amorphous indium zinc oxide with an atomic In:Zn ratio of 1:1, O atom (bonded to 4 Zn; 3.97 Å from the defect) at an O vacancy with one H 2.3 Å away (charge -1; as H on metal; the missing O was bonded to 1 In and 3 Zn; the metals nearest to the vacant site are In at 1.5 Å, Zn at 1.7 Å, Zn at 1.9 Å, Zn at 2.4 Å and Zn at 3.4 Å)
functional: r²SCAN
remark: not checked against measurements; a learned potential made the glass; it may ionize in a larger cell; metals trap two of the electrons, and in HSE06 such forms are almost never as stable as charge +1; without the cell's charged background, about 0.2 eV higher per unit of positive charge; with the core hole its sign may differ
initial-state O 1s binding-energy shift (relative to its element's mean in the defect-free film): -0.04 eV
initial-state O 1s binding-energy shift (relative to the same atom without the defect): 0.15 eV

bare Ru(0001), band of the Ru-O stretch of O bonded to C and Ru (2 modes per cell) at the reacting site before the step W(CO)5* → W(CO)4* + CO* (earlier: W(CO)6 dissociates at its bond to CO), 1.0 nm² cell
functional: r2SCAN+rVV10
remark: such values missed their lab check in r2SCAN+rVV10
harmonic wavenumber (intensity-weighted mean): 322 cm-1

wurtzite-phase CdS (P6_3mc) with an In concentration of 5.5×10²⁰ cm⁻³ (2.78% of the Cd sites), periodic dopant array, charge state q = 0, cell fixed to the undoped r2SCAN+rVV10 lattice, no SOC
functional: TASK on r2SCAN geometries
remark: the same calculation in HSE06 missed its lab check
computed change in the band gap (undoped host with as many electrons in jellium): -0.049 eV
rise of the absorption edge (undoped host with as many electrons in jellium): 0.926 eV
optical effective mass (undoped host with as many electrons in jellium): 0.394 m_e
unscreened plasma energy (undoped host with as many electrons in jellium): 1.39 eV

zincblende carborundum, complex formed by a B substitutional on Si and a C antisite on the Si site, 3C polytype, charge 0, spin 1/2, about Cs symmetry, nucleus: C with 4 C at 1.57 to 1.68 Å, part of the defect, 1.57 Å from the atom with the most spin
functional: r2SCAN on HSE06 geometries
remark: in a test radical the isotropic part was over 25% off the all-electron value
isotropic ¹³C hyperfine coupling a: -21.5 MHz
axial ¹³C hyperfine coupling b (A∥ = a + 2b): 0.66 MHz

(CH3)3CNH2 adsorbed on the Mo(110) surface with 2.3 preadsorbed EtCp ligands per nm², simulation cell of 1.75 nm² in the surface plane
functional: optB88-vdW//rev-vdW-DF2
remark: the same calculation in rev-vdW-DF2 missed its lab check on clean surfaces; the clean surface's cell may differ in width
change in adsorption energy from the clean surface (positive if weaker): 0.48 eV

gaseous TeH(NHtBu), name: (tert-butylamido)hydridotellurium
functional: r2SCAN-D4//ωB97X-D3(BJ)
remark: not checked against measurements
vertical ionization energy: 8.15 eV
adiabatic electron affinity (the anion is in loosely held pieces): 0.68 eV
anion vertical detachment energy (the anion is in loosely held pieces): 2.38 eV

interfacial diffusion of Zn along the N-terminated Cu(111)–TiN(111) coincidence boundary, domain-matched at 4:3 surface unit cells, 30° twist, TiN carrying strains of -2.4% and -2.4%
functional: RPBE
remark: the same calculation in r2SCAN missed its lab check; an idealized interface
activation energy including any defect formation (along [-101]): 0.42 eV
activation energy including any defect formation (along [1-21]): 0.42 eV
activation energy in the easiest direction minus the bulk's: -1.22 eV
activation energy in the easiest direction minus the bulk's, plus the segregation energy: -1.24 eV

polar Pca2₁ Hf0.75Zr0.25O2 containing Ba on 6.25% of cation sites together with compensating O-site vacancies on 3.12% of O sites, zero stress, single Hf23Zr7Ba2O62 SQS, single domain, axis 1 ∥ long axis, axis 3 ∥ P (fluorite reference)
functional: r2SCAN+rVV10
clamped-ion piezoelectric constant e33: 0.54 C/m²
internal-strain part of the piezoelectric constant e33: -2.07 C/m²
clamped-ion elastic constant C33: 413 GPa

C on Hf's site near the interface of amorphous HfO2 on amorphous SiO2, 0.1 Å into the amorphous SiO2 from interface 2, at a site bonded to 7 O
functional: HSE06
remark: one site in one model; a metastable level; includes a wider rearrangement of the stack; involves a charge at which the stack's own anions bond to each other; not converged with the cell's size; its depth differs with its charge; this method missed its lab check
transition level above valence band of amorphous HfO2 (+2/+1): 1.54 eV
transition level below conduction band of amorphous HfO2 (+2/+1): 4.02 eV
transition level above valence band of amorphous SiO2 (+2/+1): 2.00 eV
transition level below conduction band of amorphous SiO2 (+2/+1): 5.47 eV

layered hexagonal (held flat) AlN with Si on 6.25% of the cation sites and compensating vacancies on 2.08% of the cation sites, clamped to the wurtzite phase's (0001) plane at -3% biaxial strain, one quasi-random Al44Si3N48 cell
functional: r²SCAN
remark: not checked against measurements
lattice constant a: 3.005 Å
lattice constant c: 4.720 Å

Hf(NH2)F4(a) → HfF4(a) + NH2(a), HfN(100), Hf/N termination
functional: harmonic transition-state theory on optB88-vdW//rev-vdW-DF2
remark: the same calculation in rev-vdW-DF2 missed its lab check on barriers
log10 of the forward rate constant in s⁻¹ (200 °C): -1.2
log10 of the forward rate constant in s⁻¹ (300 °C): 1.2
log10 of the forward rate constant in s⁻¹ (400 °C): 3.0
log10 of the backward rate constant in s⁻¹ (300 °C, per site at unit coverages): 10.1

a bilayer of GaSe-type GaInS2 (S-Ga-In-S from the bottom) on SnS2 sliding from AbC AccA to AbC BaaB stacking, sites lettered from the bottom, anions in capitals, strained to a common lattice
functional: LDA
remark: not checked against measurements; the LDA lacks long-range dispersion
interlayer binding energy (in AbC AccA stacking): 9.79 meV/Å²

reaction Al(iPr-amd)(C2H5)* → Al(C2H5)* + iPr-amd* on Al/Cu-terminated η2-CuAl(001) (axes b < c < a), iPr-amd: N,N'-diisopropylacetamidinate
functional: RPBE//rev-vdW-DF2
remark: this method puts whole depositions too far uphill
reaction energy (each species adsorbed separately): -0.30 eV

SiH2Cl adsorbed on Si-terminated tetragonal WSi2(112) precovered with 14.5 Si per nm², 1.24 nm² cell
functional: rev-vdW-DF2
remark: the surface itself rearranges; the search may have missed a lower arrangement of the layer
net Bader charge on the adsorbate: -0.02 e
work function change on adsorption: 0.29 eV
highest harmonic wavenumber of the adsorbate: 2162 cm-1

amorphous gallium zinc oxide with an atomic Ga:Zn ratio of 1:5, O atom (bonded to 4 Zn at 1.96 to 2.03 Å), defect-free quenched configuration #4
functional: r2SCAN with semicore states
remark: such values missed their lab check; a learned potential made the glass
quadrupole coupling C_Q of ¹⁷O: 3.39 MHz

gas-phase reaction Pt(PF3)4 → Pt(PF3)3 + PF3
functional: a collision-limit estimate on CCSD(T)//PBE0-D3(BJ)
remark: not checked against measurements
log10 of an upper bound on the high-pressure rate constant in s⁻¹ (200 °C): 8.2
log10 of an upper bound on the high-pressure rate constant in s⁻¹ (300 °C): 10.4
log10 of an upper bound on the high-pressure rate constant in s⁻¹ (400 °C): 11.9

dried amorphous SiO2, with strained, exposed Si and 1.4 free OH per nm², reaction O-H* + InMe3 → O-InMe2* + CH4 (first ligand exchange), periodic cell with a 1.45 nm² cross section
functional: r2SCAN+rVV10
remark: this method missed its lab check on barriers; one patch of a glass that a learned potential made
transition-state energy (relative to the separated reactants): -0.39 eV
reverse barrier (from the adsorbed products): 1.49 eV

hydroxylated m-ZrO2(-111) slab with 4.5 bridge-bonded OH per nm² of surface, C atom (bonded to 3 H and N; C-N 1.45 Å) of intact adsorbed Zr(NEtMe)4, adsorbed at an areal density of 0.75/nm²
functional: r2SCAN ΔSCF on r2SCAN+rVV10 geometries
remark: not checked against measurements; a bond of the surface opens
core-level C 1s binding-energy shift (relative to C bonded to 3 H and N in gaseous Zr(NEtMe)4, a mean over 4 such atoms): -0.34 eV
initial-state part of the C 1s shift (relative to C bonded to 3 H and N in gaseous Zr(NEtMe)4, a mean over 4 such atoms): 0.66 eV
final-state (screening) part of the C 1s shift (relative to C bonded to 3 H and N in gaseous Zr(NEtMe)4, a mean over 4 such atoms): -1.00 eV

non-crystalline In–Ga–Zn oxide with [In]:[Ga]:[Zn] = 2:3:1, O atom (bonded to 3 In and 1 Zn; 3.06 Å from the defect) at an O vacancy holding one H (charge -1; as H on metal; the missing O was bonded to 1 In and 2 Ga; nearest metals In at 1.8 Å, Ga at 1.8 Å, Ga at 2.4 Å, Zn at 2.8 Å and In at 2.9 Å)
functional: r²SCAN
remark: not checked against measurements; a learned potential made the glass; metals trap two of the electrons, and in HSE06 such forms are almost never as stable as charge +1; without the cell's charged background, about 0.2 eV higher per unit of positive charge; with the core hole its sign may differ
initial-state O 1s binding-energy shift (relative to its element's mean in the defect-free film): -0.56 eV
initial-state O 1s binding-energy shift (relative to the same atom without the defect): -0.10 eV

amorphous indium zinc oxide with an atomic In:Zn ratio of 1:5, Zn atom (neighbours O at 1.87, 1.92, 1.99 and 2.43 Å; nearest metal Zn at 2.60 Å; 2.4 Å from the defect) at interstitial H (charge +1; as a hydroxyl; nearest metals Zn at 2.4 Å, Zn at 2.4 Å, Zn at 2.5 Å, In at 2.7 Å and Zn at 2.7 Å)
functional: r²SCAN
remark: not checked against measurements; a learned potential made the glass; without the cell's charged background, about 0.2 eV higher per unit of positive charge; with the core hole its sign may differ
initial-state Zn 1s binding-energy shift (relative to its element's mean in the defect-free film): 0.45 eV
initial-state Zn 1s binding-energy shift (relative to the same atom without the defect): 0.85 eV

amorphous gallium zinc oxide with an atomic Ga:Zn ratio of 1:2, Zn atom (neighbours O at 1.89, 1.89, 2.13 and 2.14 Å; nearest metal Zn at 2.73 Å; 3.43 Å from the defect) at an O vacancy (charge +2; the missing O was bonded to 3 Zn; nearest metals Zn at 1.8 Å, Zn at 1.9 Å, Ga at 3.0 Å, Ga at 3.1 Å and Ga at 3.2 Å)
functional: r²SCAN
remark: such values missed their lab check; a learned potential made the glass; includes a lasting rearrangement of the glass
quadrupole coupling C_Q of ⁶⁷Zn: -33.2 MHz
field-gradient asymmetry η: 0.64

non-crystalline In–Ga–Zn oxide with [In]:[Ga]:[Zn] = 3:2:1, O atom (of those within 4 Å) whose 1s level changes most at an O vacancy (charge +2)
functional: LAK with a full core hole on r2SCAN geometries
remark: such values missed their lab check; a learned potential made the glass; some sites aren't minima in HSE06; some sites include a lasting rearrangement of the glass
centroid of the O K-edge absorption (over 528 to 548 eV, with 1 eV broadening, calibrated to ZnO's measured peak, mean over 36 sites): 538.38 eV
centroid of the O K-edge absorption (over 528 to 548 eV, with 1 eV broadening, calibrated to ZnO's measured peak, lowest of 36 sites): 538.05 eV
centroid of the O K-edge absorption (over 528 to 548 eV, with 1 eV broadening, calibrated to ZnO's measured peak, highest of 36 sites): 538.84 eV
scatter (1σ) of the centroid of the O K-edge absorption (over 36 sites): 0.23 eV
centroid of the O K-edge absorption (over 528 to 548 eV, with 1 eV broadening, calibrated to ZnO's measured peak, mean over the 4 sites where it's bonded to 2 In and 1 Ga): 538.29 eV
centroid of the O K-edge absorption (over 528 to 548 eV, with 1 eV broadening, calibrated to ZnO's measured peak, mean over the 5 sites where it's bonded to 2 In, 1 Ga and 1 Zn): 538.35 eV

a single Ru adatom at a close-packed step of Au(100)
functional: transition-state theory on RPBE with r2SCAN+rVV10's prefactor
remark: the same calculation in r2SCAN+rVV10 missed its lab check on barriers; the adatom is metastable, as it's lower once it enters or rearranges the surface; the prefactor is assumed, and may be tenfold off
rate per path of descending the step by exchange (25 °C): 1.8e+11 s⁻¹

GaAs (gallium monoarsenide) (No. 216), ordered alloy with B substituting for 1 of 8 Ga atoms, cell formula Ga7BAs8, SG F-43m, charge 0, tensile axis [111], other σ_ij = 0
functional: RPBE
remark: the structure may change to another form before the highest stress
true tensile stress (at 11.2% tensile strain): 6.88 GPa
true tensile stress (at 12.5% tensile strain): 7.18 GPa
true tensile stress (at 13.8% tensile strain): 7.51 GPa
true tensile stress (at 16.2% tensile strain): 7.91 GPa

zirconium-doped wurtzite ZnO (4.17% of the cation sites) with 4.17% compensating cation vacancies, σ = 0, Zn44Zr2O48 SQS (one configuration), homogeneous P reversal, wurtzite → h-BN-like → inverted wurtzite
functional: r2SCAN+rVV10
volume per cation site (at the transition state): 22.68 Å³
c/a ratio (at the transition state): 1.312
computed band gap (at the transition state): 1.36 eV

insertion reaction SiCl(CH3)3 + SiF2 → CH3SiCl(CH3)SiF2CH3 in the gas phase
functional: ωB97M-V//ωB97X-D3(BJ)
Eckart tunneling factor at the highest transition state (100 °C): 1.1
Eckart tunneling factor at the highest transition state (200 °C): 1
Eckart tunneling factor at the highest transition state (300 °C): 1
Eckart tunneling factor at the highest transition state (400 °C): 1

monoclinic hafnium(IV) oxide, interstitial C, uncharged
functional: r2SCAN + T-matrix
remark: not checked against measurements; the host's anharmonic force constants fit less well than usual; its structure depends on the supercell's size
lowest resonant phonon-scattering frequency (sharp or broad, from the scattering phase shifts): 5.3 THz

Ir(111), with a quarter layer of O in fcc hollows (2×2), Ti atom (bonded to 4 O, and to O of the surface) of intact adsorbed Ti(OMe)4, coverage 0.98 per nm²
functional: r2SCAN on r2SCAN+rVV10 geometries
remark: a bond of the surface opens
Bader charge of Ti (ground state): 2.19 e
Bader charge of Ti (with the core hole, counting its charge): 1.91 e
adsorbate's gain of Bader electrons with the core hole (which overstates the charge transfer): 1.01

gas-phase reaction AlMeF2 → AlF2 + Me
functional: a collision-limit estimate on ωB97M-V//PBE0-D3(BJ)
remark: not checked against measurements
log10 of an upper bound on the high-pressure rate constant in s⁻¹ (200 °C): -22.8
log10 of an upper bound on the high-pressure rate constant in s⁻¹ (300 °C): -15.7
log10 of an upper bound on the high-pressure rate constant in s⁻¹ (400 °C): -10.8

amorphous In-Zn oxide (In:Zn = 2:1), O atom (bonded to 1 In and 3 Zn at 1.89 to 2.14 Å), defect-free, quenched sample 6
functional: LAK on r2SCAN geometries
remark: such values missed their lab check; a learned potential made the glass
quadrupole coupling C_Q of ¹⁷O: 2.01 MHz

α-germanium, Si–vacancy pair, net magnetization 0 μB (q = 0), 1 μB (q = -1), metastable geometry for q = -1
functional: DD-r2SCAN
remark: the spin is unsure; the pair isn't bound at some charges; depends on the cell's size; such values missed their lab check
emission width at 0 K (hole capture at charge -1): 0.04 eV

sapphire (aluminum(III) oxide), Ta substitutional on Al, net magnetization 0 μB (q = +2), 1 μB (q = +1)
functional: HISS
remark: this method missed its lab check
transition level above valence band (+2/+1): 4.92 eV
transition level below conduction band (+2/+1): 4.52 eV